{"formula": "tetragonal ordered Ge0.2Si0.8", "sg": "I41/amd", "case": "(001) surface plane, d_slab = 20.5 Å, hydrogen termination", "xc": "HSE06", "film thickness t between the outermost non-hydrogen atom centers [angstrom]": 19.14, "closest contact distance among atoms other than hydrogen [angstrom]": 2.345}
{"formula": "monoclinic SnGe2", "sg": "C2/m", "case": "(100) surface plane, d_slab = 12.6 Å, hydrogen termination", "xc": "r2SCAN", "film thickness t between the outermost non-hydrogen atom centers [angstrom]": 10.37, "closest contact distance among atoms other than hydrogen [angstrom]": 2.441}
{"formula": "monoclinic ordered Sn0.25Ge0.75", "sg": "C2", "case": "(100) surface plane, d_slab = 4.2 Å, hydrogen termination", "xc": "r2SCAN", "film thickness t between the outermost non-hydrogen atom centers [angstrom]": 2.175, "closest contact distance among atoms other than hydrogen [angstrom]": 2.428}
{"formula": "monoclinic Ge5Si", "sg": "P21/m", "case": "(001) surface plane, d_slab = 9.7 Å, hydrogen termination", "xc": "HSE06", "film thickness t between the outermost non-hydrogen atom centers [angstrom]": 7.298, "closest contact distance among atoms other than hydrogen [angstrom]": 2.399}
{"formula": "monoclinic Sn3Ge4", "sg": "C2/m", "case": "(100) surface plane, d_slab = 14.1 Å, hydrogen termination", "xc": "r2SCAN", "film thickness t between the outermost non-hydrogen atom centers [angstrom]": 13.39, "closest contact distance among atoms other than hydrogen [angstrom]": 2.443}
{"formula": "monoclinic ordered Sn0.5Ge0.25Si0.25", "sg": "P21/m", "case": "(010) surface plane, d_slab = 8.6 Å, hydrogen termination", "xc": "HSE06", "film thickness t between the outermost non-hydrogen atom centers [angstrom]": 6.399, "closest contact distance among atoms other than hydrogen [angstrom]": 2.387}
{"formula": "trigonal ordered Si0.5Sn0.5", "sg": "P-3m1", "case": "(10-10) surface plane, d_slab = 14.7 Å, hydrogen termination", "xc": "HSE06", "film thickness t between the outermost non-hydrogen atom centers [angstrom]": 13.40, "closest contact distance among atoms other than hydrogen [angstrom]": 2.334}
{"formula": "monoclinic ordered Si0.5Ge0.5", "sg": "Cm", "case": "(010) surface plane, d_slab = 7.9 Å, hydrogen termination", "xc": "r2SCAN", "film thickness t between the outermost non-hydrogen atom centers [angstrom]": 5.880, "closest contact distance among atoms other than hydrogen [angstrom]": 2.340}
{"formula": "SnSiGe2", "sg": "Imm2", "case": "(110) surface, 3.9 Å film, hydrogen-capped", "xc": "r2SCAN", "film thickness t between the outermost non-hydrogen atom centers [angstrom]": 3.839, "closest contact distance among atoms other than hydrogen [angstrom]": 2.353}
{"formula": "SnGe", "sg": "P63mc", "case": "(10-10) surface, 3.7 Å film, hydrogen-capped", "xc": "r2SCAN", "film thickness t between the outermost non-hydrogen atom centers [angstrom]": 2.468, "closest contact distance among atoms other than hydrogen [angstrom]": 2.616}
{"formula": "monoclinic ordered Ge0.8Si0.2", "sg": "C2/m", "case": "(100) surface plane, d_slab = 11.5 Å, hydrogen termination", "xc": "r2SCAN", "film thickness t between the outermost non-hydrogen atom centers [angstrom]": 10.29, "closest contact distance among atoms other than hydrogen [angstrom]": 2.350}
{"formula": "monoclinic ordered Ge0.4Si0.6", "sg": "C2/c", "case": "(001) surface plane, d_slab = 6.2 Å, hydrogen termination", "xc": "HSE06", "film thickness t between the outermost non-hydrogen atom centers [angstrom]": 5.626, "closest contact distance among atoms other than hydrogen [angstrom]": 2.333}
{"formula": "GeSi2", "sg": "I41/amd", "case": "(110) surface, 6.9 Å film, hydrogen-capped", "xc": "HSE06", "film thickness t between the outermost non-hydrogen atom centers [angstrom]": 5.492, "closest contact distance among atoms other than hydrogen [angstrom]": 2.338}
{"formula": "monoclinic GeSi5", "sg": "P21/m", "case": "(010) surface plane, d_slab = 3.9 Å, hydrogen termination", "xc": "HSE06", "film thickness t between the outermost non-hydrogen atom centers [angstrom]": 1.928, "closest contact distance among atoms other than hydrogen [angstrom]": 2.339}